## Hf(HN(CH3)2)(N(CH3)2)Cp(NH) adsorbed on Hf/N-terminated HfN(100)
rev-vdW-DF2 results
remark: some starts fell apart, so it may be short-lived
longest Hf-C bond length in the adsorbate: 2.61 Å
longest C–C bond in the adsorbed species: 1.54 Å